{"compound": "monoclinic HfO2", "space_group": "P21/c", "system": "Ca on Hf's site next to Ta on Hf's site, charge 0, spin 1/2, about C1 symmetry, nucleus: O with 2 Hf at 2.04 to 2.11 Å, 1 O at 2.12 Å and 1 Ca at 2.35 Å, with the most spin", "method": "r2SCAN on HSE06 geometries", "remark": "this charge is never the stable one; in a test radical the isotropic part was over 25% off the all-electron value", "isotropic hyperfine parameter a for ¹⁷O [MHz]": -78.6, "¹⁷O anisotropic hfi parameter (A∥ − a)/2 [MHz]": -90.5}